ZrV2S4Se2 [P-3m1, No. 164], -2.25% biaxial strain in (0001), no Poisson relaxation by HISS -> max. atomic spin moment ms 1.721 Bohr magnetons
Ba2RuAlO6 [Fm-3m, No. 225], sheared by +3% between the [110] and [001] axes by r²SCAN+D3(BJ)-ATM (remark: not the ground state) -> max. atomic spin moment ms 1.683 Bohr magnetons, E_strained − E_unstrained 4.642 meV per atom, shear stress τ 4.052 GPa
TiMo3S5Se3 [P3m1, No. 156], cell parameters taken from TiSn3S5Se3 by rVV10 -> max. atomic spin moment ms 1.699 Bohr magnetons
Ba2RuInO6 [Fm-3m, No. 225], +1.5% biaxial strain in (111), no Poisson relaxation by hybrid DFT (HSE06) (remark: not the ground state) -> max. atomic spin moment ms 1.847 Bohr magnetons, E_strained − E_unstrained 6.876 meV per atom, average of the two in-plane principal stresses (tension taken as positive) 5.159 GPa
Ba2SrMn2O8 [R-3m, No. 166], ε_biax = +0.75% in the (0001) plane by DFT (r2SCAN) -> max. atomic spin moment ms 1.539 Bohr magnetons, E_strained − E_unstrained 0.698 meV per atom, average of the two in-plane principal stresses (tension taken as positive) 0.983 GPa
Rb4RuO4 [C2/m] by SCAN0 -> max. atomic spin moment ms 1.418 Bohr magnetons
ZrVBr6 [P-31m], at 1.5 GPa by DFT (LDA) -> max. atomic spin moment ms 2.196 Bohr magnetons
InTiAl2Sb4 [I-4, No. 82] by HISS -> max. atomic spin moment ms 1.028 Bohr magnetons
CaCdVO4 [Cm] by mTASK -> max. atomic spin moment ms 1.159 Bohr magnetons
CaRuO4 [I41/a, No. 88], ε_biax = -0.5% in the (001) plane by PBEsol+SOC -> max. atomic spin moment ms 0.972 Bohr magnetons, highest atom-resolved orbital moment mL in absolute value 0.052 Bohr magnetons
AgMn2GaTe4 [I-42m, No. 121] by mBJ -> max. atomic spin moment ms 4.181 Bohr magnetons
Zn5NiO6 [C2/m] by AM05 -> max. atomic spin moment ms 1.492 Bohr magnetons
Sr2CoZnO2Se2 [P3m1, No. 156] by HISS (remark: not the ground state) -> max. atomic spin moment ms 2.501 Bohr magnetons
CsNdO2 [R-3m, No. 166] by DFT-PBEsol -> max. atomic spin moment ms 2.833 Bohr magnetons
Mg3Mn3Se4Te2 [P3m1], on the lattice of Mg3Zn3Se4Te2 by mTASK -> max. atomic spin moment ms 4.615 Bohr magnetons
MnSnF6 [Fm-3m, No. 225] by AM05 (remark: not the ground state) -> max. atomic spin moment ms 4.540 Bohr magnetons
RbCrS2 [R3m, No. 160], ε_biax = +2% in the (10-10) plane by PBEsol0 -> max. atomic spin moment ms 3.026 Bohr magnetons, E_strained − E_unstrained 6.709 meV per atom, average of the two in-plane principal stresses (tension taken as positive) 2.507 GPa
MnZn3Te4 [P-42m, No. 111], ε_biax = +1.6% in the (110) plane by DFT (LDA) -> max. atomic spin moment ms 4.674 Bohr magnetons
VPb2Br6 [C2/m, No. 12], cell parameters taken from VPb2I6 by DFT (r2SCAN) -> max. atomic spin moment ms 2.676 Bohr magnetons
Fr2Mn2BrCl5 [Amm2], +2.4% uniaxial strain along [100], other dimensions held by MVS (remark: not the ground state) -> max. atomic spin moment ms 4.547 Bohr magnetons
VMoSe4 [P-6m2] by HSE12s -> max. atomic spin moment ms 1.322 Bohr magnetons
Eu4CdSTe4 [R3m, No. 160] by hybrid DFT (HSE06) -> max. atomic spin moment ms 6.966 Bohr magnetons
Fr2MnI2Cl4 [I4/mmm, No. 139], +1% biaxial strain in (001), no Poisson relaxation by DFT (r2SCAN) -> max. atomic spin moment ms 3.236 Bohr magnetons, E_strained − E_unstrained 0.954 meV per atom, average of the two in-plane principal stresses (tension taken as positive) 0.315 GPa
LaTi2InC [P4/mmm, No. 123] by r²SCAN+SOC -> max. atomic spin moment ms 0.759 Bohr magnetons, highest atom-resolved orbital moment mL in absolute value 0.017 Bohr magnetons
SnVS3Se [P3m1, No. 156] by DFT (LDA) -> max. atomic spin moment ms 1.044 Bohr magnetons
MgVO3 [Cmcm, No. 63] by DFT (r2SCAN) -> max. atomic spin moment ms 0.789 Bohr magnetons
KRhF6 [R-3, No. 148], at a pressure of 15 GPa by MS0 -> max. atomic spin moment ms 1.200 Bohr magnetons
CuSiSO2 [Pmc21, No. 26], at a pressure of 4 GPa by HSE06+D3(BJ) (remark: doubtful: it relaxed to a cell whose proportions differ from the given one's by over 8%) -> max. atomic spin moment ms 0.563 Bohr magnetons
MnPtO4 [P-1, No. 2] by MS0 -> max. atomic spin moment ms 2.841 Bohr magnetons
CsFeF6 [R-3m, No. 166], cell parameters taken from CsOsF6 by r²SCAN+SOC -> max. atomic spin moment ms 2.485 Bohr magnetons, highest atom-resolved orbital moment mL in absolute value 0.002 Bohr magnetons
Li3UO4 [I4/mmm, No. 139], [100] axis strained uniaxially by +3% by HISS -> max. atomic spin moment ms 0.805 Bohr magnetons, E_strained − E_unstrained 5.469 meV per atom, stress along the uniaxial loading direction (positive for tension) 5.400 GPa
K2FeGeTe4 [I-42m, No. 121] by PBE0-1/3 -> max. atomic spin moment ms 3.643 Bohr magnetons